Computed values

Q: What does r2SCAN give for La3NiGa3Ge2 in P-62m, hexagonal?
A: The ε_1 at 633 nm is 5.5 and the dielectric loss factor ε″ at 633 nm wavelength is 29.